First-principles data

1. MoMg3N4 (C2/m), neutral N vacancy (site 2 of 3), simulation box of 48 atoms: DFT (PBEsol) (remark: doubtful: differences from other cells or methods may come from unequal k-meshes, smearings or other settings) largest on-site spin moment 0.378 Bohr magnetons
2. TlYSeTe(11-20) slab (P-6m2), 8.4 Å thick film: HSEsol EA 2.80 eV
3. tetragonal tungsten(VI) oxide (P4/nmm): DFT (PBEsol) G_VRH 100.0 GPa, VRH Young's modulus 254.7 GPa, elastic modulus C11 351.4 GPa, elastic modulus C12 207.5 GPa, elastic modulus C13 100.2 GPa, elastic modulus C44 60.82 GPa
4. Pd3La2MgAs4 (P-4m2), neutral La vacancy, simulation box of 40 atoms: DFT-LDA density of states within about 0.4 eV of the Fermi energy 0.374 states/eV per atom
5. Nb4Ta2Si5 (C2/c), W replacing Ta, 1 out of 8: r2SCAN meta-GGA density of states within about 0.4 eV of the Fermi energy 0.487 states/eV per atom
6. Hf2SnS4Se2 (Cm), neutral Hf vacancy (site 1 of 2), 27-atom cell, from the pure elements: r2SCAN+rVV10 (remark: doubtful: it includes the strain energy of another functional's geometry) defect formation energy 8.20 eV
7. In8N3As5 (I-4m2), neutral As vacancy (site 1 of 2), 32-atom cell: r2SCAN meta-GGA mean outward relaxation of the nearest neighbours around the defect -0.098 angstrom, displacement d_max of the most displaced host atom 0.495 angstrom
8. FeTiP(10-10) slab (P-62m), 20.4 Å thick film: DFT (PBEsol) E_surf 2.93 J/m^2
9. Ru2B3 (P63/mmc), Pd replacing Ru, 25% Pd doping: vdW-DF3-opt2 density of states within about 0.4 eV of the Fermi energy 0.310 states/eV per atom
10. TiTe (P4/nmm), neutral Ti vacancy, 32-atom cell, Te-rich: HSE06+D3(BJ) (remark: doubtful: it includes the strain energy of another functional's geometry) defect formation energy -0.23 eV
11. VPt2Se6 (P-31m), In substituting for Pt, 25% In: r2SCAN+D3(BJ) density of states within about 0.4 eV of the Fermi energy 0.534 states/eV per atom, electron spin polarization in an energy window around E_F 46.43 %, net spin magnetic moment per cell 2.329 Bohr magnetons, largest on-site spin moment 1.668 Bohr magnetons
12. WTiN2(11-20) slab (P3m1), 7.6 Å thick film: PET-MAD-S 1.6 (machine-learned potential) E_surf 1.50 J/m^2
13. MoTa5Hf2C6 (P1), neutral Hf vacancy (site 1 of 2), simulation box of 28 atoms: DFT (PBEsol) density of states within about 0.4 eV of the Fermi energy 0.369 states/eV per atom
14. tantala (Cmmm), Ru replacing Ta, 1 out of 8: r2SCANh (remark: doubtful: differences from other cells or methods may come from unequal k-meshes, smearings or other settings) largest on-site spin moment 1.687 Bohr magnetons
15. TiS2I2 (C2/m), sheet, 1 layer: HSE12s calculated E_g^dir 1.919 eV
16. CaFeO2Cl (C2/m): r2SCAN+rVV10 (remark: not the ground state) largest on-site spin moment 3.925 Bohr magnetons